## NaPr(SeO₄)₂ (P1̄, no. 2)
GW (G₀W₀@r2SCAN) results
remark: 4f levels left out
computed least direct gap: 7.19 eV
quasiparticle weight at valence top: 0.78
quasiparticle weight at conduction bottom: 0.84

## TlCu₂ICl₂ (P2₁/m, no. 11)
HSE06 results
computed least direct gap: 3.31 eV
computed band gap with spin-orbit coupling: 3.13 eV
computed least direct gap with spin-orbit coupling: 3.13 eV

## Na2Mg(SO4)2·16H2O (P-1)
HSE06 results
computed least direct gap: 7.25 eV
computed band gap with spin-orbit coupling: 7.22 eV

## NaBaAgH4 (P3m1)
HSE06 results
computed least direct gap: 3.65 eV
computed band gap with spin-orbit coupling: 3.27 eV

## brannerite-type MgV₂O₆
r2SCAN results
computed least direct gap: 3.01 eV

## CrWN₂ (Amm2, no. 38)
HSE06 results
computed least direct gap: 0.06 eV

## In2VCl2F2 (C2/m)
r2SCAN+U+rVV10 results
computed least direct gap: 1.39 eV

## ordered CaTe₀.₅S₀.₅ (P6₃/mmc, no. 194)
HSE06 results
computed least direct gap: 3.10 eV
computed band gap with spin-orbit coupling: 1.85 eV
computed least direct gap with spin-orbit coupling: 2.92 eV

## Eu₂O₂(CO₃) (Cmcm, no. 63)
HSE06 results
computed least direct gap: 3.28 eV

## Ba2PF (P3m1)
HSE06 results
computed least direct gap: 1.91 eV
computed band gap with spin-orbit coupling: 1.79 eV

## Na₃YPu₂Te₆ (C2/m, no. 12)
r2SCAN+rVV10 results
computed least direct gap: 0.68 eV
computed band gap with spin-orbit coupling: 0.66 eV

## ZrBr₂ (R3m, no. 160)
HSE06 results
computed least direct gap: 1.91 eV
computed band gap with spin-orbit coupling: 1.08 eV